Simulation summary

Calculations on a surface Ta atom (bonded to H and 10 Ta, and to C of the adsorbate; 0.1 Å above the adsorbate-free surface's top heavy atom) beside intact adsorbed SiMe3(NHSiMe3) on bare (110)-oriented tantalum surface (0.81 nm⁻² coverage) with PBEsol ΔSCF on r2SCAN+rVV10 geometries (remark: its lab check passed, but had no case like this) yield a Ta 4f7/2 core-level binding energy (CLBE, Fermi-level reference, aligned to one measured peak) of 22.03 eV and a Ta 4f7/2 BE shift from the substrate signal of 0.46 eV.